Simulation summary

amorphous gallium-zinc oxide (2:1 Ga:Zn), Zn atom (bonded to 4 O; 2.63 Å from the defect) at interstitial H (charge -1; as H on metal; nearest metals Ga at 1.6 Å, Ga at 2.5 Å, Zn at 2.6 Å, Ga at 2.9 Å and Ga at 3.1 Å)
functional: LAK on r²SCAN geometries
remark: such values missed their lab check; a learned potential made the glass; usually not the lowest form at this charge
⁶⁷Zn quadrupole coupling C_Q (eQV_zz/h): 11.6 MHz

amorphous indium-zinc oxide (1:5 In:Zn), Zn atom (bonded to 4 O; to 5 O without the defect; 3.40 Å from the defect) at interstitial H (charge -1; as H on metal; nearest metals Zn at 1.6 Å, Zn at 1.8 Å, Zn at 2.2 Å, Zn at 3.3 Å and Zn at 3.3 Å)
functional: DFT (r2SCAN)
remark: such values missed their lab check; a learned potential made the glass; usually not the lowest form at this charge; includes a lasting rearrangement of the glass
⁶⁷Zn quadrupole coupling C_Q (eQV_zz/h): -18.2 MHz
ηQ: 0.64

amorphous InGaZnO4 with a low mass density of 5.53 g cm⁻³, Zn atom (bonded to 5 O; 2.22 Å from the defect) at an O vacancy with one H 4.3 Å away (charge +1; as H on metal; the missing O was bonded to 3 Ga and 1 Zn; the metals nearest to the vacant site are Ga at 2.1 Å, Zn at 2.2 Å, Ga at 2.4 Å, Ga at 2.5 Å and Ga at 3.1 Å)
functional: DFT (r2SCAN)
remark: such values missed their lab check; a learned potential made the glass; the structure isn't a minimum in HSE06
⁶⁷Zn quadrupole coupling C_Q (eQV_zz/h): 24.3 MHz
ηQ: 0.81

amorphous indium-zinc oxide (1:2 In:Zn), Zn atom (bonded to 3 O and 1 H; to 4 O without the defect; 1.94 Å from the defect) at an O vacancy holding one H (charge -1; as H on metal; the missing O was bonded to 4 Zn; nearest metals Zn at 1.7 Å, Zn at 1.7 Å, Zn at 1.9 Å, Zn at 2.3 Å and Zn at 3.2 Å)
functional: LAK on r²SCAN geometries
remark: such values missed their lab check; a learned potential made the glass; it may ionize in a larger cell; metals trap two of the electrons, and in HSE06 such forms are almost never as stable as charge +1
⁶⁷Zn quadrupole coupling C_Q (eQV_zz/h): -20.0 MHz

amorphous mixed oxide of indium, gallium and zinc in the atomic proportions 5:1:3, Zn atom (bonded to 5 O; 3.87 Å from the defect) at an O vacancy holding one H (charge +1; as H on metal; the missing O was bonded to 2 In and 2 Zn; nearest metals Zn at 1.8 Å, In at 2.2 Å, In at 2.2 Å, Zn at 2.9 Å and Zn at 3.5 Å)
functional: DFT (r2SCAN)
remark: such values missed their lab check; a learned potential made the glass
⁶⁷Zn quadrupole coupling C_Q (eQV_zz/h): 17.5 MHz
ηQ: 0.83

amorphous mixed oxide of indium, gallium and zinc in the atomic proportions 2:1:3, Zn atom (bonded to 4 O; 2.50 Å from the defect) at interstitial H (charge +1; as a hydroxyl; nearest metals Zn at 2.5 Å, Zn at 2.5 Å, Zn at 2.6 Å, In at 2.7 Å and In at 3.2 Å)
functional: DFT (r2SCAN)
remark: such values missed their lab check; a learned potential made the glass; includes a lasting rearrangement of the glass
⁶⁷Zn quadrupole coupling C_Q (eQV_zz/h): 24.5 MHz
ηQ: 0.39

amorphous indium-zinc oxide (2:1 In:Zn), Zn atom (bonded to 4 O at 1.91 to 2.05 Å), quenched sample no. 7, free of defects
functional: LAK on r²SCAN geometries
remark: such values missed their lab check; a learned potential made the glass
⁶⁷Zn quadrupole coupling C_Q (eQV_zz/h): -13.8 MHz

amorphous gallium-zinc oxide (1:5 Ga:Zn), Zn atom (bonded to 4 O; 2.80 Å from the defect) at interstitial H (charge -1; as a hydroxyl; nearest metals Ga at 2.4 Å, Zn at 2.4 Å, Zn at 2.8 Å, Zn at 3.0 Å and Zn at 3.1 Å)
functional: LAK on r²SCAN geometries
remark: such values missed their lab check; a learned potential made the glass; metals trap two of the electrons, and in HSE06 such forms are almost never as stable as charge +1; includes a lasting rearrangement of the glass
⁶⁷Zn quadrupole coupling C_Q (eQV_zz/h): 9.0 MHz

amorphous In-Ga-Zn oxide (In:Ga:Zn = 5:1:6), Zn atom (bonded to 4 O; 3.99 Å from the defect) at interstitial H (charge +1; as a hydroxyl; nearest metals Ga at 2.6 Å, In at 2.7 Å, In at 2.8 Å, In at 2.9 Å and Zn at 3.3 Å)
functional: DFT (r2SCAN)
remark: such values missed their lab check; a learned potential made the glass
⁶⁷Zn quadrupole coupling C_Q (eQV_zz/h): 27.6 MHz
ηQ: 0.40

amorphous gallium-zinc oxide (1:2 Ga:Zn), Zn atom (bonded to 4 O; 3.19 Å from the defect) at interstitial H (charge +1; as a hydroxyl; nearest metals Zn at 2.4 Å, Zn at 2.5 Å, Zn at 2.6 Å, Zn at 3.2 Å and Zn at 3.2 Å)
functional: HSE06 on r²SCAN geometries
remark: such values missed their lab check; a learned potential made the glass
⁶⁷Zn quadrupole coupling C_Q (eQV_zz/h): 21.1 MHz

amorphous mixed oxide of indium, gallium and zinc in the atomic proportions 4:1:1, Zn atom (neighbours O at 1.82, 1.90 and 1.92 Å; nearest metal In at 3.01 Å; 2.4 Å from the defect) at an O vacancy (charge +2; the missing O was bonded to 2 In and 1 Zn; nearest metals In at 2.3 Å, Zn at 2.4 Å, In at 2.6 Å, Zn at 2.9 Å and In at 3.1 Å)
functional: LAK on r²SCAN geometries
remark: such values missed their lab check; a learned potential made the glass
⁶⁷Zn quadrupole coupling C_Q (eQV_zz/h): 53.2 MHz
ηQ: 0.42

amorphous In-Ga-Zn oxide (In:Ga:Zn = 1:3:6), Zn atom (bonded to 4 O; 3.67 Å from the defect) at an O vacancy (charge +2; the missing O was bonded to 1 Ga and 3 Zn; nearest metals Zn at 2.2 Å, Ga at 2.3 Å, Zn at 2.5 Å, Zn at 2.6 Å and Ga at 3.1 Å)
functional: HSE06 on r²SCAN geometries
remark: such values missed their lab check; a learned potential made the glass; includes a lasting rearrangement of the glass
⁶⁷Zn quadrupole coupling C_Q (eQV_zz/h): 21.4 MHz